DFT results

compound  symmetry  method  average volume of technetium atoms by Bader partitioning [Å^3]  average volume of bromine atoms by Bader partitioning [Å^3]  average volume of fluorine atoms by Bader partitioning [Å^3]
triclinic Tc2Br8F  No. 2  r²SCAN+rVV10  13.2  33.2  13.1